Calculated properties

[DFT (PBE)] Sc₅Co₄Si₆ (space group Immm, orthorhombic): magnetic moment per atom = 0.00 μ_B/atom